At the rev-vdW-DF2 level, Cd4Ba4P4Br3Cl (R3m, #160) shows a formation energy referenced to the R3m phases of BaCdPCl and BaCdPBr of 0.913 meV/atom.